formula	space group	theory	E$_{form}$ [eV/atom]
CuHgCl3	C2221	r2SCAN+rVV10	-0.70
NpNiBN	P4/nmm, #129	DFT (r2SCAN)	-1.02
BaLaS2	R-3m	DFT-PBE	-2.12
mercury zirconium nitride Hg$_2$Zr$_5$N$_4$	R$\bar{3}$m, #166	DFT (r2SCAN)	-1.45
Y2O2Se	P-3m1	hybrid DFT (HSE06)	-3.29
actinium indium germanide AcInGe	P3m1, #156	DFT (r2SCAN)	-0.70
SnSiS$_3$	Pna2$_1$, #33	r2SCAN+rVV10	-0.62
titanium rhenium osmium nitride TiRe$_4$OsN$_2$	P$\bar{3}$m1, #164	DFT (r2SCAN)	-0.49
intermetallic ThAuAl	P$\bar{6}$2m, #189	r2SCAN+rVV10	-0.66
potassium lead bismuth fluoride KPbBiF$_6$	Cmcm, #63	r2SCANh	-2.70
europium cadmium antimonide EuCd$_2$Sb$_2$	P$\bar{3}$m1, #164	r2SCAN+rVV10	-0.62
hafnium nitride Hf$_{10}$N$_{13}$	C2/m, #12	DFT (r2SCAN)	-1.81